We ran MS0 on Hf3SnC [Pm-3m] and found that its volume is 17.9 Å³/atom.
We ran r2SCAN+D3(BJ)-ATM on Sc2AlF9 [P-3m1, trigonal] and found that its volume is 14.6 Å³/atom.
When ScAgF4 [P4/mmm, tetragonal] is calculated with WC, the volume is 12.5 Å³/atom.
We ran GGA-PBEsol on BaSrIn2N2 [Imma] and found that its volume is 21.7 Å³/atom.
We ran MACE-MPA-0+D3(BJ) (machine-learned potential) on MgHgZn2Te4 [P3m1, trigonal] and found that its volume is 31.4 Å³/atom.
When Pb2Ge3C [Imm2, orthorhombic] is calculated with LDA, the volume is 22.4 Å³/atom.
When Sc6Ir3NiPd2 [Cmmm, orthorhombic] is calculated with TM, the volume is 16.8 Å³/atom.
When Na2ThP2 [P-3m1, trigonal] (uniaxially strained by +3% along [0001]) is calculated with LDA+SOC, the volume is 23.7 Å³/atom.
We ran r2SCAN+rVV10 on ScTiPt4Al2 [P4/mmm, tetragonal] and found that its volume is 15.5 Å³/atom.
We ran rVV10 on CaMgZn2Al [I-4m2, tetragonal] and found that its volume is 21.1 Å³/atom.
We ran r2SCAN+D3(BJ)-ATM on Mg2Cd3S5 [Imm2, orthorhombic] (+2% isotropic strain within the (100) plane) and found that its volume is 24.5 Å³/atom.
When Ag6Zn [C2/m] is calculated with HISS, the volume is 17.3 Å³/atom.
We ran LDA on GaAl4N2As3 [I-4m2, tetragonal] and found that its volume is 16.4 Å³/atom.
When SiSn [C2/c, monoclinic] is calculated with PET-OMAD-S (machine-learned potential), the volume is 26.5 Å³/atom.
We ran r2SCAN+D3(BJ) on discandium trisulfide [C2/c, monoclinic] and found that its volume is 20.8 Å³/atom.
We ran GGA-PBEsol on In6P4AsSb [P3m1] and found that its volume is 27.3 Å³/atom.